[r2SCAN meta-GGA] MgSbF6 [R-3]: magnetization M = 0.00 μB/atom
[r²SCAN+U+rVV10] NiTcBr6 [No. 162]: magnetization M = 0.00 μB/atom
[r²SCAN+U] Bi7Fe3Ti3O21 [No. 8]: magnetization M = 0.00 μB/atom
[r2SCAN meta-GGA] CeAuO [No. 129]: magnetization M = 0.29 μB/atom
[r2SCAN meta-GGA] La3Y12Sc [No. 123]: magnetization M = 0.00 μB/atom
[r²SCAN+rVV10] C18H32CuN2O8P2 [No. 2]: magnetization M = 0.02 μB/atom
[r2SCAN meta-GGA] RbK2CrH6 [Fm-3m]: magnetization M = 0.00 μB/atom
[r2SCAN meta-GGA] UCrGa2 [No. 11]: magnetization M = 0.00 μB/atom
[r2SCAN meta-GGA] Bi2CdNpO8 [No. 65]: magnetization M = 0.09 μB/atom
[r²SCAN+U] ZnNiSnO(PO4)2 [No. 62]: magnetization M = 0.14 μB/atom
[r2SCAN meta-GGA] HfVNi2Cu2Al2 [P-4m2]: magnetization M = 0.00 μB/atom
[r2SCAN meta-GGA] TiNi4As2 [No. 136]: magnetization M = 0.11 μB/atom
[r²SCAN+U] NiCoGeO4 [P4122]: magnetization M = 0.00 μB/atom
[r2SCAN meta-GGA] Na3PuO4(OH)2 [No. 43]: magnetization M = 0.08 μB/atom
[r2SCAN meta-GGA] CoIr [No. 59]: magnetization M = 1.12 μB/atom
[r²SCAN+U] Mg2CrTa2O8 [P-1]: magnetization M = 0.00 μB/atom